DFT results

C8H6BrCl3O [P-1] | r2SCAN+rVV10 | mean C Bader volume 9.1 Å^3 | mean H Bader volume 5.8 Å^3 | mean O Bader volume 12.8 Å^3 | mean Br Bader volume 34.9 Å^3 | mean Cl Bader volume 29.4 Å^3
Au₆In₂Si [R3̄m, rhombohedral] | r2SCAN meta-GGA | worst-axis ρ0λ 14.6 ×10⁻¹⁶ Ω m²
Zr₅SnSb₂ [I4/mcm, tetragonal] | r2SCAN meta-GGA | shortest Sn–Sn bond length 2.84 Å | shortest Zr–Zr bond length 2.84 Å | closest Zr–Sb contact distance 2.95 Å
alpha-copper indium diselenide | HSE06 hybrid DFT | theoretical band gap 0.8 eV; vs experimental value: band gap = 1.03 eV
Pd₅Ag₄Au [P4/mmm, tetragonal] | r2SCAN meta-GGA | imaginary part of the dielectric constant due to interband transitions at 3 eV 11 | imaginary part of the dielectric constant due to interband transitions at 5 eV 4.6
In₉GaBi₂ [P4/mmm, tetragonal] | r2SCAN meta-GGA | unscreened Drude ħω_p 6.77 eV | smallest principal Drude plasma energy ħω_p 6.53 eV | lowest-energy plasmon 11.24 eV | localised surface plasmon Q factor (−ε1/ε2) for 633 nm light 1.5 | αs (opaque sample) 14 % | daylight transmittance of a 10 nm film 13 %
Ni3Mn2Nb(PO4)6 [P1] | r2SCAN+U | effective mass of electrons at an angle of 7° to the crystallographic c axis 1.6 m_e | effective electron mass at 12° to the a direction 2.5 m_e | conduction-band effective mass 14° off the ac-plane normal 4.5 m_e
Ag₃Co(NH₃)₂(CN)₆ [C2/c, monoclinic] | r2SCAN+rVV10 | mean Ag Bader volume 23.1 Å^3 | mean Co Bader volume 7.7 Å^3 | mean C Bader volume 10.5 Å^3 | mean N Bader volume 19.3 Å^3 | mean H Bader volume 3.9 Å^3
gallium(III) telluride [C2/m, monoclinic] | r2SCAN+rVV10 | normalized first moment of the occupied Te 5p projected density of states about the VBM -2.64 eV
MgPt₄ZnAl₂ [R3̄m, rhombohedral] | r2SCAN meta-GGA | volume per atom 15 Å^3/atom
TaTe₃ [Cmcm, orthorhombic] | r2SCAN+rVV10 | unscreened Drude ħω_p 3.21 eV | smallest principal Drude plasma energy ħω_p 1.39 eV | lowest-energy plasmon 18.92 eV | αs (opaque sample) 55 % | daylight transmittance of a 10 nm film 28 % | bandwidth of hyperbolic dispersion 0.36 eV
MgAg2Au8 [C2/m] | r2SCAN meta-GGA | absorption cross section per unit volume of a small sphere in water from 400 to 700 nm 33 μm²/μm³ | absorption cross section per unit volume of a small sphere in water from 700 to 1350 nm 1.3 μm²/μm³
YNiZnGa2 [I-4m2] | r2SCAN meta-GGA | number of electrons in occupied 4d states per Y atom 2.1 | yttrium 4d band centre (filled states only, Fermi level at zero) -2.30 eV | number of electrons in occupied 3d states per Ni atom 8.9 | nickel 3d band centre (filled states only, Fermi level at zero) -1.63 eV | number of electrons in occupied 3d states per Zn atom 9.9 | zinc 3d band centre (filled states only, Fermi level at zero) -7.63 eV
TiNi3Ga2 [P-3m1] | r2SCAN meta-GGA | bulk elastic modulus 180 GPa
Ca₆Sn₂Ge [P6̄2m, hexagonal], tin-119 Mössbauer spectra | r2SCAN meta-GGA | isomeric shift of Sn referred to CaSnO₃ or SnO₂ 1.81 mm/s | tin quadrupole splitting Δ -0.25 mm/s | principal component of the electric field gradient at the tin site 3.04 ×10²¹ V/m² | tin electric field gradient (EFG) asymmetry parameter 0.00
Cs2AgAu [Amm2] | r2SCAN meta-GGA | principal component of the electric field gradient at the silver site 8.49 ×10²¹ V/m² | silver electric field gradient (EFG) asymmetry parameter 0.81
SrSnSe₂ [P2₁/m, monoclinic] | r2SCAN+rVV10 | convex hull distance ΔE_hull 41 meV per atom | E_coh 4.10 eV/atom | ρ_calc 5.18 g/cm3 | ΔHf (incl. SOC) -1.385 eV/atom
CaNiPuS₃ [Cmcm, orthorhombic] | r2SCAN meta-GGA | average net Bader charge per Ca atom 1.53 e | average net Bader charge per Ni atom 0.30 e | average net Bader charge per Pu atom 1.77 e | average net Bader charge per S atom -1.20 e
KNaRuO₄ [P2₁/m, monoclinic] | r2SCAN meta-GGA | closest Ru–O contact distance 1.75 Å | closest Na–O contact distance 2.35 Å | closest K–O contact distance 2.65 Å
La4Y3S8 [C2/m] | r2SCAN+rVV10 | mean La Bader volume 21.4 Å^3 | mean Y Bader volume 16.0 Å^3 | mean S Bader volume 29.6 Å^3
Sr₂CuPoO₆ [I4/m, tetragonal] | r2SCAN meta-GGA | volume per atom 13 Å^3/atom
Sc₆GeSi₂Se₃ [C2/m, monoclinic] | r2SCAN meta-GGA | volume per atom 21 Å^3/atom
Na₄ThSe₄ [C2/m, monoclinic] | r2SCAN+rVV10 | effective electron mass in the b direction 0.57 m_e | effective mass of electrons along the crystallographic a axis 1.6 m_e
ZrCoB4 [Pbam] | r2SCAN meta-GGA | average interband contribution to Im(ε) in the 800–2500 nm range 37
Y₃RuGa₃Si₂ [P6̄2m, hexagonal] | r2SCAN meta-GGA | formation enthalpy -0.8 eV/atom
CuCdCl₄·4H₂O [P1̄, triclinic] | r2SCAN+rVV10 | effective density of states for holes at room temperature 3.7e+20 cm⁻³ | VB1–VB2 splitting in the spin channel of the VBM 0.16 eV
Ba2YAg5Se6 [C2/m] | r2SCAN+rVV10 | b-axis hole effective mass 0.38 m_e | effective mass of holes at an angle of 24° to [101̄] 1.0 m_e | effective mass of holes at an angle of 11° to [101] 2.0 m_e
Y3Mg11 [Immm] | r2SCAN meta-GGA | bandwidth of hyperbolic dispersion 0.00 eV | average interband contribution to Im(ε) in the 800–2500 nm range 38
CsFe2Se3 [Cmcm] | HSE06 hybrid DFT | theoretical band gap 2.1 eV
KInZrCl₆ [P3̄1c, trigonal] | r2SCAN+rVV10 shifted to the HSE06 gap | lowest photon energy with direct absorption coefficient α_dir ≥ 1 μm⁻¹ 3.36 eV | theoretical absorption onset relative to the band gap 0.28 eV | lowest photon energy with direct absorption coefficient α_dir ≥ 10 μm⁻¹ 3.57 eV | α_direct at λ = 589 nm 0.00 per μm | limiting efficiency of a 0.5-micrometre-thick solar cell based on the direct absorption spectrum 1.8 %
Tl₄I₃Br [P2/c, monoclinic] | r2SCAN+rVV10 | formation enthalpy -0.8 eV/atom
Rb₃La₂PaS₆ [C2/m, monoclinic] | r2SCAN+rVV10 | total magnetic moment per atom 0.0 μ_B/atom